First-principles data

compound, case, theory, remark, result
corundum (alumina), "Ga_Al-Hf_Al associate, charge 0, spin 1/2, about C3 symmetry, nucleus: O with 2 Al at 1.80 Å and 1 Hf at 2.04 Å, 2.42 Å from the atom with the most spin, mean of 3 alike", r²SCAN on HSE06 geometries, this charge is never the stable one; in a test radical the isotropic part was over 25% off the all-electron value, isotropic ¹⁷O hyperfine coupling a -61.5 MHz; axial ¹⁷O hyperfine coupling b (A∥ = a + 2b) -15.3 MHz
monoclinic hafnium oxide, "C_O-Mg_Hf associate, charge 0, spin 1, on the O site with 3 Hf at a mean 2.08 Å, about C1 symmetry, nucleus: O with 4 Hf at 2.10 to 2.28 Å, 2.59 Å from the atom with the most spin", DD-PBE0 on HSE06 geometries, the ground state is unsure, isotropic ¹⁷O hyperfine coupling a -13.3 MHz; axial ¹⁷O hyperfine coupling b (A∥ = a + 2b) -3.10 MHz; quadrupole coupling eQVzz/h of ¹⁷O -0.96 MHz; net spin on the atom (in its Voronoi cell) 0.045 electrons